First-principles data

PET-OMat-S+D3(BJ) (machine-learned potential) predicts that Cd2HgS2Te [Imm2] has a volume of 28.3 Å³/atom.